Simulation summary

tetragonal CoUP₂ [No. 129], uniaxially strained by +3% along [001] / DFT-PBEsol / calculated Eg: 0.00 eV
Sc3Hf2TaCo6 [Cmmm], on the lattice of Sc3Hf2TaIr6 / DFT-PBEsol / magnetic moment per atom: 0.08 μB per atom
MgZnSeTe [Cc] / r2SCAN0 / calculated Eg: 3.75 eV
tetragonal Zn₄PbTe₅ [No. 139] / DFT-r2SCAN / E_f: -0.21 eV atom⁻¹